Simulation summary

crystal & symmetry & system & functional & result \\
\hline
BeCd3S3Se & R3m, no. 160 & +3% shear strain between [1-100] and [11-20] & mBJ & calculated band-gap energy 2.70 eV \\
AlCuSb2Zn & Pmmm, no. 47 & - & PBE & unit cell dimension a 3.076 angstrom; lattice constant b 4.069 angstrom; unit cell dimension c 8.750 angstrom; ρ 6.056 g cm⁻³; average nearest-neighbour interatomic distance 2.708 angstrom \\
InN4Sc2Y & I4/mmm, no. 139 & on the lattice of YSc2GaN4 & PBEsol & harmonic average of the effective mass of holes over crystal directions 0.591 m0 \\
ReW & Cmmm, no. 65 & -2% biaxial strain in the (100) plane & EAM (force field) & atomic volume 14.7 Å^3/atom \\
Ga3O6Y & R3, no. 146 & -3% biaxial strain in the (0001) plane & r2SCAN+D3(BJ)-ATM & atomic volume 10.2 Å^3/atom \\
Ag2NiPd & Pmmm, no. 47 & spins alternating (010) planes & PBE & atomic volume 15.5 Å^3/atom \\
AlNbO6Pb2 & P4/mmm, no. 123 & - & MACE-MPA-0 (machine-learned potential) & single-crystal elastic constant C44 98.32 GPa; Poisson's ratio (Voigt–Reuss–Hill average) 0.268; isotropic aggregate VP 5.935 km s⁻¹; transverse elastic wave velocity in the polycrystal 3.341 km s⁻¹; ΘD (elastic) 473.1 K \\
Rh2O3 & R-3c & +2% biaxial strain in the (0001) plane & r2SCAN+D3(BJ) & atomic volume 10.7 Å^3/atom \\
ordered Ge0.875Si0.125 & P3m1, no. 156 & - & PET-OMAD-S (machine-learned potential) & atomic volume 22.4 Å^3/atom \\
ZrHfN2 & R-3m & - & PBEsol & atomic volume 11.6 Å^3/atom \\
Nb3AsP2 & Cm & Cm order with 50% unlike pairs & r2SCAN & ρ 6.985 g cm⁻³; average nearest-neighbour interatomic distance 2.552 angstrom; unit cell dimension a 12.04 angstrom; lattice constant b 3.374 angstrom; unit cell dimension c 10.13 angstrom; conventional unit-cell parameter β 106.3 degrees \\
N2NbV & Pmm2, no. 25 & - & PBEsol & unit cell dimension a 2.750 angstrom; lattice constant b 2.838 angstrom; unit cell dimension c 4.893 angstrom; ρ 7.472 g cm⁻³; average nearest-neighbour interatomic distance 2.114 angstrom \\